Calculated properties

When the recoil ejection of F from the surface of dimerized Si(100) (2×1) carrying 1.7 F atoms/nm² on former OH sites of an adlayer of one OH and one H per dimer, with all OH lined up on one side of the row (momentum imparted along the outward normal to F lying 0.66 Å below the uppermost atom and held to the surface by 1 F-Si bond, 1.18 nm² surface cell at 0 K) is calculated with RPBE on r2SCAN geometries (remark: the same calculation in r2SCAN missed its lab check on differences between elements' cohesive energies), the E_removal (neutral F to infinite separation, unrelaxed) is 5.57 eV.